First-principles data

| compound | symmetry | case | method | remark | result |
|---|---|---|---|---|---|
| added Mg atom in borophosphosilicate glass, 3 B + 2 P per 14 Si | - | charge +2, Fermi level at mid-gap, mean over cells' lowest sites | r2SCAN+rVV10 on r2SCAN geometries | not checked against measurements; the glass is a bond-switching model | solution energy (against bulk Mg) -1.46 eV; solution energy (against a free Mg atom) -3.27 eV |
| ZrN | Fm-3m | Ca_Zr | RPBE on r2SCAN geometries | not checked against measurements | solution energy (against bulk Ca and bulk Zr) 0.96 eV |
| an extra Mo atom in amorphous SrTiO3 | - | charge +1, Fermi level at mid-gap, mean over cells' lowest sites | DFT-r2SCAN | not checked against measurements; a learned potential made the glass | solution energy (against bulk Mo) 1.61 eV; solution energy (against a free Mo atom) -4.01 eV |
| Co atom inserted into amorphous Zn2SiO4 | - | charge -1, Fermi level at mid-gap, mean over cells' lowest sites | DD-PBE0 on r2SCAN geometries | not checked against measurements; a learned potential made the glass | solution energy (against a free Co atom) 0.12 eV |
| Ni atom inserted into amorphous Ni50Ta50 | - | relaxed from the largest voids, mean over sites | RPBE on r2SCAN geometries | not checked against measurements; a learned potential made the glass | solution energy (against bulk Ni) -0.09 eV |
| Ta4N3 | I4/mmm | In_N, vacancy-ordered rock-salt structure, the lowest of the inequivalent sites | optB86b-vdW on r2SCAN geometries | not checked against measurements | solution energy (against bulk In and N2) 10.45 eV |
| non-crystalline GeO2 | - | one He atom, at one cell's lowest site, centred 2.9 Å from the nearest atom of the undisturbed glass, closest contact He to O 2.93 Å | r2SCAN on r2SCAN+rVV10 geometries | not checked against measurements; a learned potential made the glass | solution energy (from the free gas, negative if bound) 0.01 eV |
| WN | Pm-3m | Ta on W's site | PBEsol on r2SCAN geometries | not checked against measurements | solution energy (against bulk Ta and bulk W) -0.95 eV |
| TiRu | Pm-3m | Li_Ru | DFT-r2SCAN | not checked against measurements | solution energy (against bulk Li and bulk Ru) 2.07 eV |
| TaSi2 | P6_222 | Sb_i | RPBE on r2SCAN geometries | not checked against measurements; it pushes an atom of Si off its site | solution energy (against bulk Sb) 5.72 eV |
| non-crystalline SnO2 | - | one triplet O2 molecule, at one cell's lowest site, centred 2.16 Å from the nearest atom of the undisturbed glass, closest contact O to O 2.27 Å | rev-vdW-DF2 on r2SCAN+rVV10 geometries | not checked against measurements; a learned potential made the glass; the search can miss sites where the gas takes an electron or reacts | solution energy (from the free gas, negative if bound) 1.88 eV |
| Ir atom inserted into amorphous CaMgSi2O6 | - | charge 0, mean over cells' lowest sites | HSE06 on r2SCAN geometries | not checked against measurements; a learned potential made the glass | solution energy (against a free Ir atom) -2.62 eV |
| Nb4N3 | I4/mmm | F_i, most stable site, F taken from F2 gas | RPBE on rescaled r2SCAN geometries | not checked against measurements; the lowest interstitial has a host atom off its site, which may take a high barrier to reach | solution energy (without zero-point energy) -0.66 eV; solution energy (with zero-point energy from r2SCAN) -0.65 eV |
| Ti | P6_3/mmc | Os_Ti | optB86b-vdW on r2SCAN geometries | not checked against measurements | solution energy (against bulk Os) -0.41 eV |
| amorphous CaMgSi2O6 | - | one H2 molecule, at one cell's lowest site, centred 2.62 Å from the nearest atom of the undisturbed glass, closest contact H to O 2.38 Å | r2SCAN on r2SCAN+rVV10 geometries | not checked against measurements; a learned potential made the glass | solution energy (from the free gas, negative if bound) 0.03 eV |
| Mo2C | Pbcn | boron trapped by the molybdenum vacancy, B next to 1 C and 4 Mo, including the vacancy's formation, B taken from B2H6 with release of H2, removed Mo referred to the pure element | PBEsol on rescaled r2SCAN geometries | not checked against measurements | solution energy (without zero-point energy) 2.69 eV; solution energy (with zero-point energy from r2SCAN) 2.35 eV |
| Ta2N | P-31m | Mg on Ta's site, rich limits set by the pure elements or spontaneous vacancies, ignoring other compounds | PBEsol on r2SCAN geometries | not checked against measurements | solution energy (Ta-rich, Mg from bulk Mg) 1.17 eV; solution energy (N-rich, Mg from bulk Mg) -0.42 eV |
| MoSi2 | I4/mmm | Ca on Si's site, rich limits set by the pure elements or spontaneous vacancies, ignoring other compounds | PBEsol on r2SCAN geometries | not checked against measurements; may not be converged with the cell's size | solution energy (Mo-rich, Ca from bulk Ca) 2.74 eV; solution energy (Si-rich, Ca from bulk Ca) 3.64 eV |
| an extra Ti atom in amorphous SiO2 | - | charge +2, Fermi level at mid-gap, mean over cells' lowest sites | r2SCAN+rVV10 on r2SCAN geometries | not checked against measurements; a learned potential made the glass | solution energy (against bulk Ti) 1.36 eV; solution energy (against a free Ti atom) -3.52 eV |
| Al3Ru2 | I4/mmm | Cr_Al, the lowest of the inequivalent sites, rich limits set by the pure elements or spontaneous vacancies, ignoring other compounds | RPBE on r2SCAN geometries | not checked against measurements | solution energy (Ru-rich, Cr from bulk Cr) 0.38 eV; solution energy (Al-rich, Cr from bulk Cr) 1.50 eV |
| an extra Nb atom in amorphous TiSi | - | relaxed from the largest voids, mean over sites | PBEsol on r2SCAN geometries | not checked against measurements; a learned potential made the glass | solution energy (against bulk Nb) 0.04 eV |
| V2N | P-31m | Os_N, the lowest of the inequivalent sites, rich limits set by the pure elements or spontaneous vacancies, ignoring other compounds | optB86b-vdW on r2SCAN geometries | not checked against measurements | solution energy (V-rich, Os from bulk Os) 3.90 eV; solution energy (N-rich, Os from bulk Os) 7.18 eV |
| AlMo3 | Pm-3n | Cr_Al | DFT-r2SCAN | not checked against measurements | solution energy (against bulk Cr and bulk Al) 1.95 eV |
| interstitial Ru in a-SiCN:H with 21 at.% H | - | charge -1, Fermi level at mid-gap, mean over cells' lowest sites | r2SCAN+rVV10 on r2SCAN geometries | not checked against measurements; the glass is a bond-switching model; the guest binds to a flaw of the glass in some cells; the glass settled further in some cells | solution energy (against bulk Ru) 0.17 eV |